First-principles data

At the r²SCAN ΔSCF on HSE06 geometries level, the mean line of the regular O atoms inside the β-Ga2O3 in a stack of β-phase Ga2O3(001) with an amorphous SiO2 overlayer (remark: one small model of the interface) shows a core-level O 1s binding energy (from the valence band maximum of β-Ga2O3, calibrated to one measured line) of 528.76 eV.

At the r²SCAN ΔSCF on r²SCAN+rVV10 geometries level, a surface O atom (bonded to 2 H and Al; donating an H bond to Cl, donating an H bond to O; level with the adsorbate-free surface's top heavy atom) beside intact adsorbed BCl3 on AlN(0001), with OH on three in four of the top Al atoms and H2O on the rest (coverage 1.00 per nm²) (remark: its lab check passed, but had no case like this; the slab has an unscreened polarization field; the surface is metastable, as it has a lower form; the slab's own field lowers the top's lines by roughly 0.55 eV against the substrate's; a bond of the surface opens) shows an O 1s binding energy (referenced to the vacuum level of the adsorbate-free surface, calibrated to one measured line) of 538.17 eV.

At the HSE06 ΔSCF on r²SCAN+rVV10 geometries level, an O atom (in a molecule with no bond to the surface; bonded to H and O; accepting an H bond from O, donating an H bond to O) of intact adsorbed H2O2 on surface-hydroxylated (0001) α-Al2O3 (areal density of bridging OH = 15.3 nm⁻²) (adsorbed at a surface density of 0.73 × 10¹⁴ per cm²) (remark: less sure, as electrons probably drifted into a level that the hole pulls down) shows an O 1s binding energy (referenced to the vacuum level of the adsorbate-free surface, calibrated to one measured line) of 538.23 eV and an EB(O 1s) − EB(substrate O 1s) of 4.08 eV.

At the r²SCAN ΔSCF on r²SCAN+rVV10 geometries level, an O atom (in C3H9O4Si; bonded to 2 O) of the adsorbed product of the step O-SiHMe(OEt)* + O3 → O-SiMe(OEt)(OOOH)* (earlier: SiHMe(OEt)2 binds at O-H and loses OEt as EtOH) on α-cristobalite SiO2 (101) with silanol number αOH = 4.9 nm⁻² (single silanols) (adsorbed at a surface density of 0.61 × 10¹⁴ per cm²) (remark: its lab check passed, but had no case like this; the product may have lower forms; less sure, as electrons probably drifted into a level that the hole pulls down) shows an O 1s binding energy (referenced to the vacuum level of the adsorbate-free surface, calibrated to one measured line) of 541.10 eV, an EB(O 1s) − EB(substrate O 1s) of 3.12 eV and a final-state component of the O 1s CLS (referenced to the substrate line) of -0.29 eV.

According to r²SCAN ΔSCF on r²SCAN+rVV10 geometries, an O atom (in HO3Ru; bonded to Ru) of reacted RuO4 (split into GeHO3Ru (with GeH from the slab, on Ge) and O (on Ge)) on Ge(100)-(2×1), with one H on each dimer atom (coverage 0.78 per nm²) (remark: its lab check passed, but had no case like this; other products may be lower; less sure, as electrons probably drifted into a level that the hole pulls down) has an O 1s binding energy (referenced to the vacuum level of the adsorbate-free surface, calibrated to one measured line) of 535.10 eV.

According to r²SCAN ΔSCF on r²SCAN+rVV10 geometries, an O atom (bonded to C and Ti, and to Ir of the surface; one of 3 alike) of intact adsorbed Ti(OMe)4 on Ir(111), with a quarter layer of O in fcc hollows (2×2) (coverage 0.98 per nm²) (remark: its lab check passed, but had no case like this; a bond of the surface opens) has an EB(O 1s) (EF = 0, calibrated to one experimental line) of 530.77 eV.

According to r²SCAN ΔSCF on r²SCAN+rVV10 geometries, an O atom (bonded to C and Al, and to Cu of the surface; one of 2 alike) of intact adsorbed Al(OMe)3 on adsorbate-free Cu (111) facet (adsorbed at a surface density of 1.14 × 10¹⁴ per cm²) (remark: its lab check passed, but had no case like this) has an EB(O 1s) (EF = 0, calibrated to one experimental line) of 531.11 eV.

According to HSE06 ΔSCF on r²SCAN+rVV10 geometries, an O atom (in C4H11O3Si; bonded to H and Si) of the adsorbed product of the step O-Si(OEt)3* + H2O → O-Si(OH)(OEt)2* + EtOH (earlier: Si(OEt)4 binds at O-H and loses OEt as EtOH) on hydroxylated m-HfO2(-111) with terminal and bridging OH coverages of 2.3 and 2.3 nm⁻² (adsorbed at a surface density of 0.76 × 10¹⁴ per cm²) (remark: its lab check passed, but had no case like this; the product may have lower forms) has an O 1s binding energy (referenced to the vacuum level of the adsorbate-free surface, calibrated to one measured line) of 536.92 eV and an EB(O 1s) − EB(substrate O 1s) of 1.72 eV.

According to HSE06 ΔSCF on r²SCAN+rVV10 geometries, an O atom (in C8H19O3Ti; bonded to H and Ti, and to Ti of the surface; donating an H bond to O) of the adsorbed product of the step O-Ti(OtBu)3* + H2O → O-Ti(OH)(OtBu)2* + tBuOH (earlier: Ti(OtBu)4 binds at O-H and loses OtBu as tBuOH) on hydroxylated anatase TiO2(001) at a terminal OH coverage of 4.7 nm⁻² (adsorbed at a surface density of 0.78 × 10¹⁴ per cm²) (remark: its lab check passed, but had no case like this; the real surface's full reconstruction is left out; the product may have lower forms) has an O 1s binding energy (referenced to the vacuum level of the adsorbate-free surface, calibrated to one measured line) of 537.00 eV and an EB(O 1s) − EB(substrate O 1s) of 1.25 eV.

At the PBEsol ΔSCF on r²SCAN+rVV10 geometries level, a surface O atom (bonded to 3 Zr, and to Zr of the adsorbate; 0.9 Å below the adsorbate-free surface's top heavy atom) beside the adsorbed product of the step O-H* + O-Zr(C5H5)(NMe2)2* → (O)2Zr(C5H5)(NMe2)* + HNMe2 (earlier: ZrCp(NMe2)3 binds at O-H and loses NMe2 as HNMe2) on hydroxylated (-111) face of monoclinic-phase ZrO2 bearing 4.5 bridging OH groups per square nanometer (adsorbed at a surface density of 0.75 × 10¹⁴ per cm²) (remark: its lab check passed, but had no case like this; the product may have lower forms) shows an O 1s binding energy (referenced to the vacuum level of the adsorbate-free surface, calibrated to one measured line) of 534.54 eV and an EB(O 1s) − EB(substrate O 1s) of -0.29 eV.

According to PBEsol ΔSCF on r²SCAN+rVV10 geometries, an O atom (bonded to W, and to 3 Mo of the surface) of intact adsorbed WOCl4 on adsorbate-free Mo (110) facet (adsorbed at a surface density of 0.89 × 10¹⁴ per cm²) (remark: its lab check passed, but had no case like this; partly dissociated, with a bond stretched by over 18%; at best metastable, as a reacted form is lower) has an EB(O 1s) (EF = 0, calibrated to one experimental line) of 531.12 eV.

According to r²SCAN ΔSCF on r²SCAN+rVV10 geometries, a surface O atom (bonded to Pt, and to C of the adsorbate; 0.9 Å above the adsorbate-free surface's top heavy atom) beside reacted pyridine (split into C5H4N (on O and Pt) and H (on Pt)) on Pt(111) slab with a p(2×2) array of O adatoms in threefold fcc positions (¼ monolayer) (adsorbed at a surface density of 0.94 × 10¹⁴ per cm²) (remark: its lab check passed, but had no case like this; other products may be lower) has an EB(O 1s) (EF = 0, calibrated to one experimental line) of 530.51 eV.